Computed values

compound; space group; theory; average electron effective mass [mₑ]
monoclinic HoBiBr₆; C2; r²SCAN+rVV10; 2.40
monoclinic MgMoF₅; P2₁/c; r²SCAN+U; 2.00
triclinic TlHg₂InCl₄; P1; r²SCAN+rVV10; 0.97
hexagonal PuHBr₂; P6₃/mmc; r²SCAN+rVV10; 29.00
tetragonal Ca₃Ta₂O₈; I4₁/a; r2SCAN meta-GGA; 8.70
Ba3MoO6; P21/c; r2SCAN meta-GGA; 0.98
monoclinic Na₃AgNp₂Te₆; C2/m; r²SCAN+rVV10; 21.00
monoclinic LiGa(BO₃)(OH)·H₂O; Cc; r²SCAN+rVV10; 0.56
triclinic AgH₂As₃O₉; P1̄; r2SCAN meta-GGA; 0.44
Rb2MgNpS4; P2/m; r²SCAN+rVV10; 7.30
triclinic C₄H₁₃N₃NiO₆V₂; P1̄; r²SCAN+rVV10; 15.00
monoclinic Na₆CdSi₂; C2/m; r2SCAN meta-GGA; 0.36
triclinic Sr₂(Se₂O₅)(SeO₃); P1̄; r2SCAN meta-GGA; 2.80
rhombohedral Ba₆As₃N; R3̄; r²SCAN+rVV10; 0.32
Cu2NiTaO6; P1; r²SCAN+U; 5.40
tetragonal Na₂InAlTe₄; I4̄; r²SCAN+rVV10; 0.31
monoclinic PbTiO₃; C2/m; r²SCAN+rVV10; 0.66
monoclinic CdGe(PO₄)₂; C2/m; r2SCAN meta-GGA; 0.43
monoclinic C₁₀H₁₀N₈; P2₁/c; r²SCAN+rVV10; 1.20
tetragonal AuScTe₂; P4̄2₁m; r²SCAN+rVV10; 0.50
orthorhombic La₂NiO₃F₂; Cccm; r²SCAN+U; 4.90
orthorhombic Cs₂PtICl₃; Amm2; r²SCAN+rVV10; 0.85
tetragonal Cs₅Br₄F; I4; r²SCAN+rVV10; 0.40
monoclinic Li₄InTcO₆; C2; r2SCAN meta-GGA; 5.40